Computed values

trigonal Cd3MgZn2Te6 (space group P31m) / DFT-LDA (remark: doubtful) / max. Γ phonon freq. (computed cell): 289.6 1/cm
rhombohedral Mg2TiGeO6 (space group R3), neutral native Ge interstitial (Ge_{i}), vs. pure elements, 40 atoms/cell / PET-OMat-S (machine-learned potential) / formation enthalpy: 5.12 eV
rhombohedral GeSi3C3Sn (11-20) surface (space group R3m), film thickness 8.4 Å / r2SCAN meta-GGA / EA: 4.48 eV
cubic NbC (space group F-43m), neutral C vacancy (VC), 32-site supercell, μ_C at the C-rich limit / DFT (PBE) / formation enthalpy: 1.55 eV
B20 MnSi (001) surface, film thickness 4.5 Å / AM05 / magnetization M: 1.05 μ_B/atom
rhombohedral Al5P3N2 (11-20) surface (space group R3m), film thickness 3.6 Å / DFT (PBE) / ionization potential: 5.59 eV
tetragonal CoNiAl2 (110) surface (space group P4/mmm), film thickness 8.2 Å / MEAM (force field) / surface energy σ: 1.50 J/m2
monoclinic ordered Hf0.5Ti0.5O2 (space group Cm), neutral O vacancy (VO) (next to 3 Ti), 36-atom supercell / DFT (PBE) / average outward relaxation of the first-neighbor shell around the defect: 0.193 angstrom / displacement d_max of the most displaced host atom: 0.241 angstrom